DFT results

With HSE06 on r2SCAN geometries, we obtain for a Ga atom (neighbours O at 1.84, 1.89, 1.91 and 2.02 Å; nearest metal Ga at 3.15 Å; 5.85 Å from the defect) at an O vacancy holding one H (charge 0; as H on metal; the missing O was bonded to 1 In and 2 Ga; nearest metals Ga at 1.9 Å, In at 2.2 Å, Ga at 2.3 Å, Ga at 3.1 Å and Ga at 3.5 Å) in amorphous In-Ga-O with In:Ga = 1:5 (remark: a learned potential made the glass; this form is never the stable one in HSE06) a s contribution to the local spin moment in the PAW sphere of 0.005 electrons, a p-projected spin density integrated over the atomic PAW sphere of 0.005 electrons and a d spin density integrated over the atom's PAW sphere of 0.001 electrons.
With PBEsol ΔSCF on r2SCAN+rVV10 geometries, we obtain for a surface Hf atom (bonded to 6 O, and to O of the adsorbate; 1.8 Å below the adsorbate-free surface's top heavy atom; one of 2 alike) beside the adsorbed product of the step O-Hf(OtBu)3* + H2O → O-Hf(OH)(OtBu)2* + tBuOH (earlier: Hf(OtBu)4 binds at O-H and loses OtBu as tBuOH) on hydroxylated monoclinic HfO2(-111), with 2.3 terminal OH and 2.3 bridging OH per nm² (coverage 0.76 per nm²) (remark: its lab check passed, but had no case like this; the product may have lower forms; less sure for a transition metal in a compound) a Hf 4f7/2 relative binding energy (substrate line set to zero) of 0.14 eV.
Calculations on the ligand transfer F* + Al(CH3)2(OCH3) → OCH3* + AlF(CH3)2, which hands OCH3 to a top La atom (originally bonded to 9 F) on (0001) facet of LaF3 (in-plane supercell area: 1.33 nm2) with r2SCAN+rVV10 (remark: this method missed its lab check on barriers; a higher saddle may lie on the way; a lower path may exist; other bonds change too) yield an activation energy from the adsorbed state of 1.27 eV, an ETS relative to the separated reactants of -1.03 eV, a transition-state energy relative to the adsorbed products of 1.04 eV and an overall energy barrier, desorption included (largest energy rise from any state to any later state) of 2.25 eV.
With DFT-HSE06, we obtain for F on O's site next to a vacancy of Ga in β-Ga2O3 [C2/m] (on the Ga site with 4 O neighbours at a mean 1.84 Å and the O site with 3 Ga neighbours at a mean 1.91 Å, net spin 1 μB at charge -1 and 0 μB at charge -2, in a metastable form at charge -2) (remark: such energies were too low in their lab check) a vertical emission energy for radiative capture of an electron by the defect in charge state -1 of 0.68 eV and a vertical optical transition energy for electron ionization at q = -2 of 3.21 eV.